Au12Ge in Im-3, (001) surface, 11.5 Å film by DFT (PBEsol) (remark: doubtful) → density of states within about 0.2 eV of the Fermi level 0.393 states/eV per atom
CuFeO in #129 by optPBE-vdW (remark: not the ground state) → density of states within about 0.2 eV of the Fermi level 0.667 states/eV per atom, spin polarisation near the Fermi level -32.82 %, largest spin moment on one atom 2.840 μB
AlGa$_{3}$Zr$_{3}$ in #12, (0 0 1) facet, film 12.6 angstroms in thickness by DFT (PBEsol) → density of states within about 0.2 eV of the Fermi level 0.570 states/eV per atom
ordered Hf$_{0.6}$Zr$_{0.4}$C in #139, (1 1 0) facet, film 9.3 angstroms in thickness by HISS → density of states within about 0.2 eV of the Fermi level 0.087 states/eV per atom
YLaSbO$_{2}$ in #107, (1 0 0) facet, film 3.9 angstroms in thickness by DFT (PBEsol) → density of states within about 0.2 eV of the Fermi level 0.407 states/eV per atom
PdNb$_{3}$S$_{6}$ in #148 by DFT (PBEsol) → density of states within about 0.2 eV of the Fermi level 0.688 states/eV per atom, shear modulus (Hill average) 38.08 GPa, Young's modulus (Hill average) 99.18 GPa, elastic constant C11 163.7 GPa, elastic constant C12 61.39 GPa, elastic constant C13 50.84 GPa
YbAu3 in Pmmn, (100) surface, 4.9 Å film by BEEF-vdW (remark: doubtful) → density of states within about 0.2 eV of the Fermi level 0.345 states/eV per atom
Zn$_{7}$Ir$_{3}$ in #12, (1 0 0) facet, film 13.3 angstroms in thickness by hybrid DFT (HSE06) → density of states within about 0.2 eV of the Fermi level 0.236 states/eV per atom